Computed values

HSE06 ΔSCF on r2SCAN+rVV10 geometries predicts that a C atom (in a molecule with no bond to the surface; bonded to 3 H and C; C-C 1.53 Å) of intact adsorbed 2,2,6,6-tetramethyl-3,5-heptanedione (enol) on α-cristobalite SiO2(101) surface with 2.4 OSi(CH3)3 and 2.4 OH groups per nm² (coverage 0.61 per nm²) (remark: its lab check passed, but had no case like this; one of several forms of this termination) has a C 1s BE (vs. E_vac of the adsorbate-free surface, one-point calibration to experiment) of 289.52 eV.
r2SCAN ΔSCF on r2SCAN+rVV10 geometries gives a C atom (in CH3Cl2Si; bonded to 3 H and Si) of reacted SiMeCl3 (split into CH3Cl2Si (on Hf and O) and Cl (on Hf)) on clean (-111) face of HfO2 in the monoclinic phase (coverage 0.76 per nm²) (remark: its lab check passed, but had no case like this; other products may be lower) a C 1s BE (vs. E_vac of the adsorbate-free surface, one-point calibration to experiment) of 290.14 eV.